r2SCAN+rVV10 gives the reaction Si-H* + MgCp2 → Si-Mg(C5H5)* + CpH (ligand exchange on a hydrogen-ended surface) on (2×1)-reconstructed Si0.5Ge0.5(100) surface with each dimer atom capped by a single hydrogen atom (1.22 nm² cell) (remark: not checked against measurements; one random arrangement of the alloy) a pre-reaction adsorption energy, negative when bound of -0.48 eV, a reaction energy ΔE, separated reactants → separated products of 0.70 eV, a reaction energy from separated reactants to adsorbed products, before desorption of 0.30 eV and an energy required to desorb the gaseous product of 0.40 eV.

HSE06-D3(BJ)//r2SCAN+rVV10 predicts that the reaction O-Sn(OMe)3* + H2O → O-Sn(OH)(OMe)2* + MeOH (co-reactant's ligand exchange; following O-H* + Sn(OMe)4 → O-Sn(OMe)3* + MeOH; the grafted Sn is bonded to one O and one OH of the surface) on α-cristobalite SiO2(101) surface with 4.9 single silanol groups/nm² (1.63 nm² cell) (remark: not checked against measurements) has a reactant E_ad (negative for exothermic adsorption) of -0.87 eV, an overall reaction energy ΔE (isolated reactants → isolated products) of 0.09 eV, a ΔE_rxn (separated reactants → separated products, best site found) of -0.02 eV, a reaction energy from isolated reactants to adsorbed products (before desorption) of -0.79 eV and a ΔE_des (gaseous product) of 0.88 eV.

rev-vdW-DF2//r2SCAN+rVV10 gives the reaction O-H* + SiMeCl3 → O-SiMeCl2* + HCl (first ligand exchange) on hydroxylated α-Al2O3(0001) surface bearing 15.3 bridging OH per nm² (1.37 nm² cell) (remark: not checked against measurements) a reactant E_ad (negative for exothermic adsorption) of -0.48 eV, an overall reaction energy ΔE (isolated reactants → isolated products) of -0.27 eV and a ΔE_rxn (separated reactants → separated products, best site found) of -0.37 eV.

HSE06-D3(BJ)//r2SCAN+rVV10 with a ωB97M-V cluster correction gives the reaction Si-H* + Al(OMe)3 → Si-Al(OMe)2* + MeOH (ligand exchange on a hydrogen-ended surface) on Si(100)-(2×1), with one H on each dimer atom (1.18 nm² cell) (remark: not checked against measurements) a reactant E_ad (negative for exothermic adsorption) of -0.63 eV, an overall reaction energy ΔE (isolated reactants → isolated products) of 0.62 eV, a reaction energy from isolated reactants to adsorbed products (before desorption) of -0.58 eV and a ΔE_des (gaseous product) of 1.19 eV.